Compound, System, Functional, Remark, Result
free-standing (011) slab of polar orthorhombic (Pca21) HfO2 with 8 cation layers, "polar axis c, 1×2 cell, with 3 × (F⁻ added on the positive face and O replaced by F on the negative face) per 74 Å² cell", LDA on r2SCAN+rVV10 geometries, not checked against measurements; includes the effect of the field from its faces' net charge; the bare film is only metastable; it may have no barrier to the lower form; only metastable, "energy change ΔE on adding charges to the faces of the bare film by uptake of HF and loss of H2O (per pair, negative when favoured) -3.396 eV"
free-standing (101) slab of polar orthorhombic (Pca21) ZrO2 with 8 cation layers, "polar axis c, at +1.5% biaxial strain, with 1 × (OH⁻ added on the positive face and H⁺ added on the negative face) per 38 Å² cell", HSE06 on r2SCAN+rVV10 geometries, not checked against measurements; the bare film is only metastable, "ΔE_rxn per pair of charges added to the faces (clean-slab reference, H2O consumed, exothermic if negative) -2.759 eV"
"freestanding Hf0.5Zr0.5O2 membrane with (100) faces and 8 cation layers, derived from the tetragonal P42/nmc polymorph", "indexed on a 3.6 × 3.6 × 5.2 Å cell, Hf and Zr in alternate planes, with 1 × (O replaced by 2 Cl) on each face per 37 Å² cell", r2SCAN on r2SCAN+rVV10 geometries, not checked against measurements; the bare film is only metastable, "energy of the exchange reaction between the bare film and HCl, evolving H2O, per O replaced by 2 Cl (negative if exothermic) -2.635 eV"